DFT results

| Compound | Symmetry | Method | Result |
|---|---|---|---|
| CaMg8Rh4 | I4/mmm | r2SCAN | mean Bader charge (Ca) 1.32 e; mean Bader charge (Mg) 1.38 e; mean Bader charge (Rh) -3.09 e |
| orthorhombic NbMnGe | Pnma | r2SCAN | mean Bader charge (Nb) 0.98 e; mean Bader charge (Mn) 0.21 e; mean Bader charge (Ge) -1.19 e |